First-principles data

crystal  space group  theory  result
ordered Ta0.75Nb0.25Mn2  P3m1, trigonal  DFT (r2SCAN)  average Bader charge of Ta 0.57 e; average Bader charge of Nb 0.69 e; average Bader charge of Mn -0.30 e
Sr2Pt3InSi4  P-4m2  DFT (r2SCAN)  strontium electric field gradient (Vzz) 2.74 ×10²¹ V/m²; electric field gradient asymmetry η at the strontium nucleus 0.66; magnitude of the Sr quadrupole coupling constant 20.2 MHz; position of the highest-frequency peak in the strontium NQR spectrum 3.24 MHz; indium electric field gradient (Vzz) -8.74 ×10²¹ V/m²; electric field gradient asymmetry η at the indium nucleus 0.00